[LAK on r²SCAN geometries] reduced-density amorphous InGaZnO₄ (ρ = 4.75 g cm⁻³), O atom (bonded to 2 In and 1 Ga; 3.50 Å from the defect) at an O vacancy (charge 0; the missing O was bonded to 3 In; nearest metals In at 1.9 Å, In at 2.0 Å, In at 3.0 Å, Zn at 3.3 Å and In at 3.6 Å) (remark: such values missed their lab check; a learned potential made the glass): oxygen-17 quadrupolar coupling C_Q = 4.21 MHz